DFT results

| Formula | Space group | System | Theory | Work function [eV] |
|---|---|---|---|---|
| Zr2CI2 | R-3m | (0001) surface | r2SCAN+D4 | 3.77 |
| (110) CrPd surface | Cmcm, no. 63 | - | DFT (r2SCAN) | 4.42 |
| (0001) Cs<sub>2</sub>Au<sub>3</sub> surface | R-3m, no. 166 | - | r2SCAN+rVV10 | 1.73 |
| (331) WMo<sub>2</sub>Tc surface | Fm-3m, no. 225 | - | DFT (r2SCAN) | 4.39 |